Calculated properties

Formula & Space group & System & Method & Remark & net spin moment [μB/atom] & experimental value \\
\hline
intermetallic Co3Pd & Pmmn & - & MS-PBEl & - & 1.5 & - \\
Co4RhRuSc2C2 & I4/mmm & - & PBEsol & - & 0.1 & - \\
titanium cobalt sulfide Ti4CoS8 & C2/m & - & PBEsol & - & 0.1 & - \\
intermetallic CoPtPdNi & P2/m & - & WC & - & 0.8 & - \\
SnFeTh2N2As2 & P-4m2 & - & r2SCAN & - & 0.3 & - \\
PdMnSeS3 & Cm & [010] axis strained uniaxially by +1.6% & M06-SX & - & 0.5 & - \\
ordered MnP0.25As0.75 & Pm & [001] axis strained uniaxially by +3.6% & HSE06 & - & 1.5 & - \\
α-Fe & - & [111] axis strained uniaxially by -0.8% & MVS & - & 2.6 & unstrained Fe (Im-3m): saturation moment per atom = 2.22 μB (bulk) \\
Rb2CoF4 & I4/mmm & spins ferromagnetic & HSE06 & - & 0.4 & - \\
intermetallic Pd3Co2 & Cmmm & - & AM05 & - & 1.0 & - \\
intermetallic Y2PdMn3Sn4 & P-4m2 & - & PBEsol+SOC & - & 1.1 & - \\
bismuth thallium iron oxide BiTl2FeO6 & P1 & 120° spiral spin structure & r2SCAN & - & 0.0 & - \\
nickel oxide NiO & R-3m & [1-100] axis strained uniaxially by +1.5% & TM & - & 0.0 & - \\
titanium chromium nitride Ti2CrN & P6_3/mmc & - & HSE06 & - & 0.6 & - \\
SrNiPt3S5O3 & Cm & - & r2SCAN+rVV10 & - & 0.2 & - \\
intermetallic ZrMnRh2 & P4/mmm & - & MS-B86bl & - & 0.0 & - \\
intermetallic Fe2Co5Ni & I4/mmm & -3% strain along [001], no Poisson relaxation & PBEsol & - & 1.6 & - \\
intermetallic WIr2Co & Amm2 & - & vdW-DF2 & - & 0.2 & - \\
MnWCr4 & Pmma & - & r2SCAN & - & 0.6 & - \\
WNi7 & Fm-3m & +2.4% uniaxial strain along [111] & HSE06 & doubtful & 0.2 & - \\
VHfSe3Te & P3m1 & in the HfTaSe3Te lattice & rVV10 & - & 0.2 & - \\
intermetallic CoCu3Al & I4mm & - & PBEsol & - & 0.3 & - \\
rutile VO2 & P4_2/mnm & shear strain of +3.38% between the [110] and [001] directions & HSE12s & - & 0.3 & - \\
W3VS7Te & P3m1 & spins ferromagnetic & LDA & - & 0.1 & - \\